We ran r²SCAN ΔSCF on r²SCAN+rVV10 geometries on a C atom (in a molecule with no bond to the surface; bonded to 3 H and O) of intact adsorbed SiMe3(OMe) on α-cristobalite SiO2(101) with 4.9 single silanols per nm² (coverage 0.61 per nm²) (remark: its lab check passed, but had no case like this) and found that its EB(C 1s) (adsorbate-free surface E_vac = 0, calibrated to one experimental line) is 292.07 eV.
When a C atom (bonded to H, 2 C and Ru, and to Ru of the surface; one of 2 alike) of intact adsorbed Ru(EtCp)2 on adsorbate-free Ru (0001) facet (surface coverage 0.99 nm⁻²) is calculated with PBEsol ΔSCF on r²SCAN+rVV10 geometries (remark: its lab check passed, but had no case like this; at best metastable, as a reacted form is lower), the EB(C 1s) (EF = 0, calibrated to one experimental line) is 284.95 eV.